DFT results

We ran r²SCAN molecular dynamics on a recoiling O atom in SiO2 (α-quartz structure, bonded to 2 Si, 180-atom cell at 0 K, kicked along [1 -0.75 -0.25 0.2], 66° from pointing at a bonded neighbour, on a line that passes 1.4 Å from the O atom 3.0 Å ahead) (remark: may be off, as a trajectory didn't conserve energy well) and found that its farthest excursion of the struck atom (after a recoil of 15.7 eV) is 2.63 Å and its farthest excursion of the struck atom (after a recoil of 17.2 eV) is 3.92 Å.
When an isolated Co adatom on 2 ML of pseudomorphic Co on Cu(111) is calculated with r²SCAN+rVV10 (remark: this method missed its lab check on metal adatoms; the added element's arrangement is assumed), the adsorption energy from the free atom (negative if bound) is -4.015 eV.
When gaseous Ru(MeCp)H⁻ (doublet, anion of: hydrido(methylcyclopentadienyl)ruthenium) is calculated with ωB97X-D3(BJ) (remark: a ground state's spin is unsure), the Hirshfeld charge on the Ru atom is -0.02 e, the Hirshfeld charge on the methylcyclopentadienyl ligand is -0.71 e, the Hirshfeld charge on the lone H on the central Ru is -0.27 e, the Hirshfeld spin population on the Ru atom is 0.88, the Hirshfeld spin population on the methylcyclopentadienyl ligand is 0.10 and the Hirshfeld spin population on the lone H on the central Ru is 0.02.
We ran TASK on indium-vacancy–hydrogen complex near the interface of an amorphous HfO2 film on amorphous In2O3 (3.0 Å into the amorphous In2O3 from interface 1) (remark: one site in one model; the glass itself may hold the carrier; includes a wider rearrangement of the stack; the same calculation in HSE06 missed its lab check) and found that its transition level above valence band of amorphous In2O3 (+4/-1) is 0.10 eV and its transition level above valence band of amorphous In2O3 (-1/-2) is 0.62 eV.
We ran PBEsol ΔSCF on r²SCAN+rVV10 geometries on a surface Hf atom (bonded to H and 6 O; 0.8 Å below the adsorbate-free surface's top heavy atom) beside reacted SiH4 (split into SiH3 (on O) and H (on Hf)) on bare, unpassivated (-111) surface of the monoclinic polymorph of HfO2 (coverage 0.76 per nm²) (remark: its lab check passed, but had no case like this; other products may be lower; less sure for a transition metal in a compound) and found that its core-level Hf 4f7/2 binding-energy shift (relative to the substrate's own line) is -0.41 eV.
We ran HISS on an N vacancy near the interface of a SiO2 layer on top of Si3N4 (3.6 Å into the amorphous Si3N4 from interface 2, at a site bonded to 3 Si, Fermi level at the VBM of amorphous Si3N4, against N2 molecules) (remark: one site in one model; not converged with the cell's size; not checked against measurements) and found that its formation energy (charge +1) is 2.45 eV.
When K interstitial in a-MgAl2O4 (charge +1, mean over cells) is calculated with RPA on r²SCAN's orbitals (remark: not checked against measurements; a learned potential made the glass; a lower path may be missing; from 1 of 2 cells), the change from r2SCAN in the barrier to migrate 10 Å from its lowest site is -0.02 eV.
When near-interface Cu_Ga plus H in an a-Al2O3/a-InGaZnO4 stack (1.9 Å into the amorphous InGaZnO4 from interface 1) is calculated with DFT-r2SCAN (remark: one site in one model; shallow levels aren't counted), the stable charge with the Fermi level at the VBM of amorphous InGaZnO4 is 1 e and the stable charge with the Fermi level at the CBM of amorphous InGaZnO4 is 0.00 e.
We ran r²SCAN+rVV10 on brookite TiO2 with 2 Bi for Ti and 1 O vacancy in 8 formula units (lowest arrangement found, stress-free, space group P1) (remark: not checked against measurements; the brookite cell is partly reconstructed; the brookite cell's phonons weren't tested) and found that its shortest lattice constant is 5.196 Å, its middle lattice constant is 5.527 Å, its longest lattice constant is 9.903 Å, its volume per formula unit is 35.17 Å³ and its largest displacement from an ideal site is 1.18 Å.
When the MoOF2/Mo(111) adsorption system is calculated with optB88-vdW//rev-vdW-DF2 (remark: the same calculation in rev-vdW-DF2 missed its lab check), the adsorption energy (negative if bound) is -5.95 eV and the formation energy (against Mo(s), HF(g), H2O(g) and H2(g)) is -4.87 eV.
We ran HSE06 on r²SCAN geometries on a Zn atom (neighbours O at 1.90, 1.92 and 2.11 Å; nearest metal Zn at 2.74 Å; 1.64 Å from the defect) with the most spin in its sphere at an O vacancy (charge +1; the missing O was bonded to 1 Ga and 3 Zn; nearest metals Zn at 1.6 Å, Zn at 1.9 Å, Zn at 2.2 Å, Ga at 3.2 Å and Zn at 3.2 Å) in amorphous oxide of Ga and Zn in the atomic ratio 1:2 (remark: not checked against measurements; a learned potential made the glass; the isotropic part lacks core polarization; this form is never the stable one in HSE06) and found that its isotropic ⁶⁷Zn hyperfine coupling is 254 MHz, its principal ⁶⁷Zn hyperfine value (smallest in size) is 241 MHz, its principal ⁶⁷Zn hyperfine value (middle in size) is 246 MHz and its principal ⁶⁷Zn hyperfine value (largest in size) is 273 MHz.
When the etch step (*Si)(*SiH)2SiH + HF(g) → (*Si)(*SiH)2SiF + H2(g) (HF replacing H) on (110)-oriented silicon in which every top surface atom carries one H atom (1.25 nm² cell) is calculated with HSE06-D3(BJ)//r²SCAN+rVV10 (remark: its k-points omit Γ, so the gap may be too wide), the lowest unoccupied level of the slab (after the step, with any gaseous product gone, relative to vacuum) is -3.18 eV.
We ran r²SCAN with semicore states on an O atom (bonded to 1 In and 2 Ga at 1.85 to 2.08 Å) (the lower in coupling of 2 such) in amorphous In-Ga-Zn oxide (In:Ga:Zn = 1:4:1) (defect-free, quenched sample 2) (remark: such values missed their lab check; a learned potential made the glass) and found that its quadrupole coupling C_Q of ¹⁷O is 5.87 MHz.
We ran RPBE//rev-vdW-DF2 on I loss from TiI3* to give TiI2* and I* on the Si-terminated (210) facet of TiSi (axis convention b < c < a) (remark: this method puts whole depositions too far uphill) and found that its reaction energy (each species adsorbed separately) is 0.46 eV.
We ran B3LYP-D4/C-PCM on the first intermediate in the aqueous cleavage of the Si-Si bond of Si(SiH3)(OH)F-SiH3 (a cluster model of silicon) by HF2⁻ (3 further explicit waters, etchant at 1 mol/L, associative path; at this point: adduct) and found that its Si-Si distance (bond to the leaving group) is 2.356 Å.
We ran DFT-r2SCAN on LiNbO3 in R3c (LiNbO3-type structure, in shear on (01-12) along [0-111], other stresses relaxed) and found that its distance between the Nb-O neighbours that the load stretches most (at 0% shear strain) is 2.135 Å, its distance between the Nb-O neighbours that the load stretches most (at 1.4% shear strain) is 2.144 Å, its distance between the Nb-O neighbours that the load stretches most (at 3.5% shear strain) is 2.162 Å, its distance between the Nb-O neighbours that the load stretches most (at 7% shear strain) is 2.209 Å, its distance between the Nb-O neighbours that the load stretches most (at 10.5% shear strain) is 2.276 Å and its distance between the Nb-O neighbours that the load stretches most (at 14% shear strain) is 2.370 Å.